- (0001) surface of ruthenium with every fcc hollow occupied by one hydrogen atom, surface Ru atom (bonded to 2 H and 9 Ru, and to N of the adsorbate; 0.1 Å above the adsorbate-free surface's top heavy atom; one of 3 alike) beside adsorbed atomic N, adsorbate coverage of 0.99 per nm²: r²SCAN on r²SCAN+rVV10 geometries (remark: at best metastable, as a reacted form is lower; a bond of the surface opens) Bader effective charge of ruthenium in the ground state 0.34 e, Ru Bader charge (core-hole state, incl. hole charge) -0.01 e